At the an optimally tuned hybrid (PBE-based) level, beta-NaHSO4 shows a calculated E_g,dir − E_g,fund (OT hybrid functional) of 0.00 eV, a tuned fraction of short-range exact exchange of 40.0 % and a Wannier function spread (tuning orbital) of 2.06 Å².

According to an optimally tuned hybrid (PBE-based, with a spin-orbit correction), Rb2K4O3 [P-3m1] has a calculated E_g,dir − E_g,fund (OT hybrid functional) of 0.34 eV.

According to an optimally tuned hybrid (PBE-based, with a spin-orbit correction), LiBeSb [P63mc] has a calculated E_g,dir − E_g,fund (OT hybrid functional) of 0.40 eV.

At the an optimally tuned hybrid (PBE-based, with a spin-orbit correction) level, TlAgS [Pnma] shows a calculated E_g,dir − E_g,fund (OT hybrid functional) of 0.00 eV.

At the an optimally tuned hybrid (PBE-based, with a spin-orbit correction) level, Ba2InSbO6 [Fm-3m] shows a calculated E_g,dir − E_g,fund (OT hybrid functional) of 0.00 eV.

At the an optimally tuned hybrid (PBE-based, with a spin-orbit correction) level, TlPbCl3 [Cmcm] shows a calculated E_g,dir − E_g,fund (OT hybrid functional) of 0.20 eV.

According to an optimally tuned hybrid (PBE-based, with a spin-orbit correction), SrAl2Te4 [I422] has a calculated E_g,dir − E_g,fund (OT hybrid functional) of 0.38 eV.

According to an optimally tuned hybrid (PBE-based, with a spin-orbit correction), Ga2SbAs [I-42d] has a calculated E_g,dir − E_g,fund (OT hybrid functional) of 0.00 eV.

According to an optimally tuned hybrid (PBE-based, with a spin-orbit correction), TlLu3Sc4O12 [Pm] has a calculated E_g,dir − E_g,fund (OT hybrid functional) of 0.00 eV.

According to an optimally tuned hybrid (PBE-based, with a spin-orbit correction), BaAgSF [P4/nmm] has a calculated E_g,dir − E_g,fund (OT hybrid functional) of 0.00 eV.

According to an optimally tuned hybrid (PBE-based, with a spin-orbit correction), Ba2MgF6 [I4/mmm] has a calculated E_g,dir − E_g,fund (OT hybrid functional) of 0.03 eV.

At the an optimally tuned hybrid (PBE-based, with a spin-orbit correction) level, Sr2Ti3O8 [C2/m] shows a calculated E_g,dir − E_g,fund (OT hybrid functional) of 0.16 eV.

At the an optimally tuned hybrid (PBE-based, with a spin-orbit correction) level, orthorhombic BaF2 [Pnma] shows a calculated E_g,dir − E_g,fund (OT hybrid functional) of 0.00 eV.

According to an optimally tuned hybrid (PBE-based, with a spin-orbit correction), BaGa2GeSe6 [P1] has a calculated E_g,dir − E_g,fund (OT hybrid functional) of 0.13 eV.

At the an optimally tuned hybrid (PBE-based, with a spin-orbit correction) level, Rb2O2 [Immm] shows a calculated E_g,dir − E_g,fund (OT hybrid functional) of 0.08 eV.

At the an optimally tuned hybrid (PBE-based, with a spin-orbit correction) level, MgSeO3 [Pnma] shows a calculated E_g,dir − E_g,fund (OT hybrid functional) of 0.32 eV.